{"formula": "bare Ru(0001) versus methylated amorphous SiO2 (a model of SiOCH), with 2.8 Si-CH3 and 1.4 OH per nm²", "case": "initial uptake of RuO4 after the inhibitor iodoethane (100 Pa; a layer with a one-molecule gap in each cell wherever it stays), precursor at 10 Pa", "xc": "transition-state theory on optB88-vdW//r2SCAN+rVV10 (no better than guessing on published processes)", "remark": "r2SCAN+rVV10 missed its lab check on sticking probabilities; first steps on ideal surfaces, not a film's selectivity; one patch of a glass that a learned potential made; the slab may have a lower form; this approach missed its lab check on selectivity; uptake on Ru(0001) may be too high; uptake on SiOCH may be too low", "log10 uptake rate on Ru(0001) minus log10 uptake rate on SiOCH at 150 °C": 12.0, "log10 uptake rate on Ru(0001) minus log10 uptake rate on SiOCH at 250 °C": 10.5, "log10 uptake rate on Ru(0001) minus log10 uptake rate on SiOCH at 350 °C": 9.5}